First-principles data

Calculations on Ti3SiC in Pm-3m with r²SCAN yield a density of 4.38 g/cm³, an energy above competing phases of 240 meV/atom, a cohesive energy of 5.90 eV/atom and a states at Fermi level of 0.87 per eV per atom.
With the study of doping limits (r2SCAN+rVV10, against HSE06's band edges), we obtain for Mg₂Te₃Zn in Cc, monoclinic a n-type doping limit below the conduction-band bottom of 0.46 eV, a p-type doping limit above the valence-band top of 0.05 eV and a lower doping limit of 0.05 eV.